DFT results

1. (110) Heusler ScCu2In surface, 11.2 Å slab: GGA-PBE electron work function 4.02 eV
2. Cs4TeSe5 (Cm): revPBE (remark: doubtful: it includes the strain energy of another functional's geometry) enthalpy of mixing ΔH_mix from the Cc end members Cs2Te3 and Cs2Se3 -20.18 meV per atom
3. cinnabar-type mercuric telluride, vanadium dopant on a Hg site, on 1 of 12 sublattice sites: GGA-PBE M_tot per cell 3 μB, maximum local spin moment 2.361 μB
4. Al2GeSiO7 (Cm): LDA (remark: doubtful: it includes the strain energy of another functional's geometry) enthalpy of formation -2.93 eV atom⁻¹
5. hafnium titanate, slab cut parallel to the (100) plane, ~12 Å thick, indexed on the ordered crystal's axes: GGA-PBEsol cell length a 3.863 Å, unit-cell edge length b 6.738 Å, avg. NN distance r_NN 1.893 Å, geometric thickness (center to center of the outermost atoms) 10.40 Å
6. B2 ScCu (Pm-3m), (110) surface, 18.5 Å film: GGA-PBE electron work function 3.55 eV
7. L12-ordered NiPt3, neutral Ni-site vacancy, 32-atom host supercell, Pt-rich regime: r²SCAN (remark: doubtful: it includes the strain energy of another functional's geometry) formation energy E_f 0.33 eV
8. Li3GaAlInO6 (Cm): GGA-PBEsol mass per unit volume 4.867 g/cm^3, avg. NN distance r_NN 1.997 Å, cell length a 9.791 Å, unit-cell edge length b 2.946 Å, unit-cell parameter c 8.627 Å, conventional-cell β 115.8 deg